Calculated properties

Task: estimate the rev-vdW-DF2 result for Ru(0001) with adsorbed CO2.
Answer: smallest bond length between O of the adsorbate and Ru of the surface 2.12 Å, smallest bond length between C of the adsorbate and Ru of the surface 2.09 Å and intramolecular O–C bond length of the adsorbed species 1.30 Å